Simulation summary

formula	space group	system	functional	remark	result
Hf-doped SnO2 (P42/mnm, 6.25% of Sn sites substituted, 1.7×10²¹ cm⁻³)	-	periodic dopants in the neutral charge state, lattice vectors of the r2SCAN-relaxed undoped host, spin-orbit effects omitted	r2SCAN meta-GGA	not checked against measurements	folding-corrected conduction band slope dE/dk relative to the undoped band's, at the energy one electron per dopant would fill up to 0.98; Bloch character of the unfolded conduction band at the filling level for one electron per dopant atom 94 %; Hf character of the conduction band at the Fermi level corresponding to one electron per dopant 0.9 %; replaced-atom character of the undoped conduction band at the energy corresponding to a filling of one electron per dopant 3.2 %
N_O in amorphous Ga-Zn oxide (Ga:Zn = 2:1)	-	in place of an O atom that had three Ga nearest neighbors at 1.84, 1.86 and 1.87 Å	HSE06 hybrid DFT	a learned potential made the glass; not checked against measurements, and a related check on crystals missed; the RPA puts such levels lower in energy; one site in one model	(-/+) CTL below the CBM 1.59 eV
fragmentation Ta(CH3O)(NH3)(a) → Ta(CH3O)(a) + NH3(a) on (10-11)-oriented ε-TaN with nitrogen termination	-	-	rev-vdW-DF2	this method missed its lab check	activation barrier relative to the adsorbed reactant 0.63 eV
electron-induced heterolytic cleavage WCl2Br2 → WClBr2⁺ + Cl⁻ in the gas phase	-	-	ωB97M-V//ωB97X-D3(BJ)	not checked against measurements; a ground state's spin is unsure	thermochemical reaction threshold ΔE(0 K) 8.40 eV
diamond cubic Si	Fd-3m, no. 227	H in an interstitial position complexed with substitutional Ag, charge -1, spin 1/2, about Cs symmetry, nucleus: Si with 3 Si at 2.31 to 2.32 Å and 1 Ag at 2.36 Å, 4.08 Å from the atom with the most spin	DD-PBE0 on HSE06 geometries	not fully relaxed	spin density integrated over the atom's Voronoi cell 0.009 electrons
gaseous PF5	-	name: phosphorus pentafluoride	ωB97X-D3(BJ)	-	net atomic charge of phosphorus in the Hirshfeld scheme 0.61 e; lowest F Hirshfeld atomic charge -0.16 e; most positive fluorine Hirshfeld atomic charge -0.10 e
gas-phase reaction Ca(OH)2 → Ca(OH) + OH	-	-	PBE0-D3(BJ)	-	initial-state Ca-O bond length for the ligand that is lost 2.023 Å; total Wiberg-Mayer bond order to the leaving ligand 0.37; relaxed force constant of the dissociating bond 243 N/m; net charge on the dissociating ligand in the undissociated reactant from Bader analysis -0.83 e; electronic bond dissociation energy without fragment relaxation 447 kJ mol⁻¹
tetragonal (P42/nmc) Hf0.5Zr0.5O2 with Sc on 6.25% of the cation sites, compensating vacancies on 1.56% of the O sites and uncompensated vacancies on 3.12% of the O sites	-	stress-free, one quasi-random Hf15Zr15Sc2O61 cell	r2SCAN+rVV10	-	effective coordination number (ECN) of Sc 6.3; mean bond length around Sc 2.152 Å; effective coordination number (ECN) of Hf 6.6; mean bond length around Hf 2.130 Å; effective coordination number (ECN) of Zr 6.3; mean bond length around Zr 2.155 Å
pseudomorphic Ti on bare TaC(100)	-	-	rev-vdW-DF2	the same calculation in r2SCAN+rVV10 missed its lab check on wetting	film growth energy per atom for ML 1 with unstrained bulk metal as the reference (negative sign = wetting) -0.03 eV; formation energy per atom of monolayer 2 relative to the unstrained bulk metal -0.23 eV; formation energy per atom of monolayer 3 relative to the unstrained bulk metal 0.12 eV; change in surface free energy from the first ML at 0 K, with the metal chemical potential set to the bulk metal -0.04 J/m^2; monolayer binding energy per adatom, relative to atoms in vacuum, for the first ML (> 0 if bound) 5.41 eV
single gas-phase pair of neutral Nb and Sb atoms	-	energetically most favorable electronic state identified	scalar-relativistic r2SCAN	-	highest occupied molecular orbital energy at a separation of 0.8 Å -4.71 eV; highest occupied molecular orbital energy at a separation of 0.9 Å -4.89 eV; highest occupied molecular orbital energy at a separation of 1 Å -4.74 eV; highest occupied molecular orbital energy at a separation of 1.1 Å -4.07 eV; highest occupied molecular orbital energy at a separation of 1.2 Å -3.38 eV; highest occupied molecular orbital energy at a separation of 1.3 Å -3.97 eV
HCl adsorbed on the Cl-precovered (8.5 nm⁻²), Co/Si-terminated CoSi(100) surface	-	lateral cell area: 1.17 nm²	rev-vdW-DF2	this method missed its lab check on clean surfaces; the surface itself rearranges	adsorption energy E_ads (negative = bound) -0.22 eV
an adlayer of atomic Co on Si-terminated CoSi2(111)	-	1.12 nm² cell	rev-vdW-DF2	not checked against measurements; the surface itself rearranges; at best metastable in rev-vdW-DF2; lies above a mixture of thinner and denser layers in rev-vdW-DF2	average formation energy per adsorbed species at 13.5 per square nanometre, referred to solid cobalt 0.30 eV; average formation energy per adsorbed species at 16.1 per square nanometre, referred to solid cobalt 0.31 eV; average formation energy per adsorbed species at 21.5 per square nanometre, referred to solid cobalt 0.31 eV
alpha-quartz SiO2	-	Nb-for-Si substitution, charge -1, spin 1, about C2 symmetry, nucleus: Nb with 4 O at 1.97 to 2.02 Å, part of the defect and with the most spin	r2SCAN on HSE06 geometries	not checked against measurements	CQ(⁹³Nb) -84.7 MHz
gaseous Fe(C6H6)(dmbd)	-	dmbd: 2,3-dimethylbutadiene	PBE0-D3(BJ)	-	molecular dipole moment 1.67 D; HOMO level -5.27 eV; calculated frontier orbital energy gap 5.00 eV; ZPE 649.5 kJ mol⁻¹; S°(298 K) 446 J/(mol K); harmonic frequency of the mode with the highest IR intensity 3039 cm-1
[Cr(H2O)6]³⁺ + C6H5N3 ⇌ [Cr(C6H5N3)(H2O)5]³⁺ + H2O in water	-	ligand, in any protonation state: benzotriazole	r2SCAN-D4/SMD//B3LYP-D4 with 12 explicit outer waters	the same calculation in ωB97M-V/SMD missed its lab check; the method's mean absolute error on like measurements is 1.9 log units	log K for binding at 25 °C 0.3
tetragonal BaTiO3	P4mm	Ge on Ti's site, with the pure elements as reservoirs	r2SCAN with HSE06 band edges	the perfect host is probably unstable at 0 K; not checked against measurements	formation energy with the Fermi level at midgap 5.29 eV; ground-state defect charge for EF − EV = Eg/2 0.00 e
the gas-phase dissociation IrCl(OH) → IrCl + OH	-	-	B2GP-PLYP-D3(BJ)//ωB97X-D3(BJ)	not checked against measurements	bond strength (BDE, 0 K) 3.80 eV
unsupported (101) nanosheet comprising 12 cationic layers of orthorhombic Pca21-HfO2	-	c as polar axis, F⁻ bound to the positive polar surface and F on O sites of the negative one, areal density 1 per 36 Å² each	r2SCAN+rVV10	not checked against measurements	mean cation–anion bond length in cation layer 7 (numbered from the positively polarized face) 2.131 Å; mean cation–anion bond length in cation layer 8 (numbered from the positively polarized face) 2.130 Å; mean cation–anion bond length in cation layer 9 (numbered from the positively polarized face) 2.128 Å; mean cation–anion bond length in cation layer 10 (numbered from the positively polarized face) 2.129 Å; mean cation–anion bond length in cation layer 11 (numbered from the positively polarized face) 2.127 Å; mean cation–anion bond length in cation layer 12 (numbered from the positively polarized face) 2.046 Å
bare GaN(10-10)	-	Cl atom (in BCl2; bonded to B; one of 2 alike) of reacted BCl3 (split into BCl2 (on N) and Cl (on Ga)), coverage 1.01 per nm²	r2SCAN on r2SCAN+rVV10 geometries	other products may be lower	ground-state q_Bader(Cl) -0.67 e; final-state Bader charge of Cl, including the core-hole charge 0.03 e; Bader electron gain ΔN of the adsorbate in response to core ionization (overestimates the transferred charge) 0.26; peak-to-peak variation of the initial-state chlorine 2p3/2 shift among like atoms 0.11 eV
ZrO2-on-SiO2 dielectric stack on the (001) surface of silicon	-	model's 9 O atoms bonded to two Zr and one Si in the amorphous ZrO2 in a stack	PBEsol on HSE06 geometries	atoms' shifts narrowly missed their lab check; one small model of the interface; includes this model's interface dipole	mean initial-state O 1s binding energy relative to its average within the amorphous SiO2 film on the top face of the channel 0.10 eV; lowest oxygen 1s binding-energy shift without final-state effects, measured from the mean line position inside the amorphous SiO2 on the channel's upper surface -0.29 eV; O 1s initial-state CLS, maximum (ref. mean line inside a-SiO2 on top channel face) 0.33 eV
a-In-Zn-O (cation ratio In:Zn = 1:5)	-	Zn atom (bonded to 4 O; 2.85 Å from the defect) at interstitial H (charge -1; as a hydroxyl; nearest metals Zn at 2.3 Å, Zn at 2.3 Å, In at 2.5 Å, Zn at 2.6 Å and Zn at 2.6 Å)	r2SCAN meta-GGA	not checked against measurements; a learned potential made the glass; it may ionize in a larger cell; metals trap two of the electrons, and in HSE06 such forms are almost never as stable as charge +1; includes a lasting rearrangement of the glass; without the cell's charged background, about 0.2 eV higher per unit of positive charge; with the core hole its sign may differ	Zn 1s binding energy shift without final-state effects, relative to the Zn average in the defect-free film 0.29 eV; ΔEB(Zn 1s, initial state) with respect to the same site in the defect-free cell -0.26 eV
formation of Sn(SiClF2)Cl3 from SnCl4 and SiF2 via gas-phase insertion	-	-	ωB97M-V//ωB97X-D3(BJ)	-	Eckart-barrier tunneling enhancement factor at the highest saddle point at 100 °C 1; Eckart-barrier tunneling enhancement factor at the highest saddle point at 200 °C 1; Eckart-barrier tunneling enhancement factor at the highest saddle point at 300 °C 1; Eckart-barrier tunneling enhancement factor at the highest saddle point at 400 °C 1
HCHO on the Al-terminated (110) surface of Al3Ti	-	-	rev-vdW-DF2	this method missed its lab check	adsorption energy E_ads (negative = bound) -1.60 eV; E_f [CH4(g)/H2O(g)/H2(g) reference] 0.74 eV
Al at the (11-23)[1-100] symmetric tilt grain boundary in hcp Ru	-	1.21 solute atoms per nm²	DFT (PBEsol)	the same calculation in r2SCAN missed its lab check	ΔE_seg of the lowest-energy segregation site vs. the most stable bulk Ru site (negative = favourable) -0.84 eV
CCHCHC* → CHCHC* + C* on the Si/Ti-terminated C54-TiSi2(131) surface (a < b < c)	-	-	r2SCAN+rVV10//rev-vdW-DF2	the same calculation in rev-vdW-DF2 missed its lab check; the saddle has no imaginary mode on a rigid slab; the barrier may be too low, as DFT didn't follow the whole path	activation barrier relative to the adsorbed reactant 1.67 eV
TiGe2	Fddd, no. 70	(001) stacking fault, shift vector 1/4[110], axes chosen so that b is shortest, a intermediate and c longest	r2SCAN meta-GGA	rough	excess volume per unit fault area, ΔV/A 0.11 Å
the gas-phase dissociation InH3 → InH2 + H	-	-	CCSD(T)//ωB97X-D3(BJ)	not checked against measurements	bond strength (BDE, 0 K) 3.04 eV
H-covered InP(001)-2×2	-	neutral Te atom on P's site, one H on each dimer, 1.39 nm² cell	r2SCAN+rVV10	the dopant has lost some of that site's bonds	mean length of the Te atom's bonds to the host (in the top atomic layer (a threefold site next to one anion)) 2.80 Å
missing oxygen atom in amorphous In-Ga oxide with an In-to-Ga atomic ratio of 2:1	-	structure 1, 180 atoms per cell, EF = EC, μ = ½E(O2)	HSE06 (relaxed in HSE06)	a learned potential made the glass; not checked against measurements	formation energy at the most stable site in charge state +2 1.70 eV; formation energy at the most stable site in charge state 0 2.49 eV
InGaZnO4 (amorphous, low density, 4.75 g/cm³)	-	O atom (bonded to 1 In, 1 Ga and 2 Zn; 3.29 Å from the defect) at an O vacancy holding one H (charge +1; as H on metal; the missing O was bonded to 1 In, 2 Ga and 1 Zn; nearest metals Ga at 1.9 Å, Ga at 2.2 Å, In at 2.3 Å, Zn at 2.5 Å and Ga at 3.0 Å)	HSE06 on r2SCAN geometries	such values missed their lab check; a learned potential made the glass	electric quadrupole coupling constant C_Q of the O-17 nucleus 2.60 MHz
4H-SiC	-	Cr in an interstitial position, in the lowest-energy configuration along its migration path	DFT (PBEsol)	not checked against measurements	relaxation volume in charge state 0 6.8 Å3
exit-channel complex of the gas-phase WCl5 + Si(NH2)4 → W(NH2)Cl4 + SiCl(NH2)3 reaction	-	doublet; second reactant: a molecular model of an amino group; surface modeled: silicon nitride	PBE0-D3(BJ)//ωB97X-D3(BJ)	not checked against measurements; strong spin-orbit coupling is left out	H(298 K) − ΣH(free reactants, 298 K) -146.1 kJ mol⁻¹